Task: estimate the HSE06, on the structure from r²SCAN, of the electrons alone, at long wavelengths result for VH2BO5 (Cc).
Answer: HSE06 refractive index 1.946 and Δn (HSE06) 0.195

Q: What does HSE06, on the structure from r²SCAN, of the electrons alone, at long wavelengths give for tetragonal perovskite RbCdF₃?
A: The HSE06 refractive index is 1.490 and the Δn (HSE06) is 0.003.